First-principles data

Calculations on orthorhombic CaLaAg4 in Imm2, #44 with r2SCAN yield a spectral width of the hyperbolic regime of 0.00 eV and a mean imaginary dielectric constant ε₂ due to interband transitions at wavelengths of 800 to 2500 nm of 38.

Calculations on monoclinic SrAu2Ga3 in C2/m, #12 with r2SCAN yield a spectral width of the hyperbolic regime of 0.00 eV and a mean imaginary dielectric constant ε₂ due to interband transitions at wavelengths of 800 to 2500 nm of 47.

With r2SCAN, we obtain for tetragonal Sc2Mg2Tc in I4/mmm, #139 a spectral width of the hyperbolic regime of 0.00 eV and a mean imaginary dielectric constant ε₂ due to interband transitions at wavelengths of 800 to 2500 nm of 38.

Calculations on Y4AlGe8 in Pmm2 with r2SCAN yield a spectral width of the hyperbolic regime of 0.00 eV and a mean imaginary dielectric constant ε₂ due to interband transitions at wavelengths of 800 to 2500 nm of 54.

Calculations on monoclinic SrCaLa2Te4 in P2/m, #10 with r2SCAN+rVV10 yield a spectral width of the hyperbolic regime of 0.00 eV and a mean imaginary dielectric constant ε₂ due to interband transitions at wavelengths of 800 to 2500 nm of 3.2.

With r2SCAN, we obtain for orthorhombic Sr3Ir2Ga3 in Cmcm, #63 a spectral width of the hyperbolic regime of 0.00 eV and a mean imaginary dielectric constant ε₂ due to interband transitions at wavelengths of 800 to 2500 nm of 33.

With r2SCAN, we obtain for tetragonal Nb5VIr2 in P-4m2, #115 a spectral width of the hyperbolic regime of 0.00 eV and a mean imaginary dielectric constant ε₂ due to interband transitions at wavelengths of 800 to 2500 nm of 63.

With r2SCAN, we obtain for Ta4BS5 in C2/m a spectral width of the hyperbolic regime of 0.69 eV and a mean imaginary dielectric constant ε₂ due to interband transitions at wavelengths of 800 to 2500 nm of 4.3.